Computed values

Compound	Space group	Case	Functional	Minimum swap energy ΔE_swap over pairs of unlike atoms [eV]
Cs2InIrTe2Se2	R-3m	elements: metals	r²SCAN+rVV10	2.58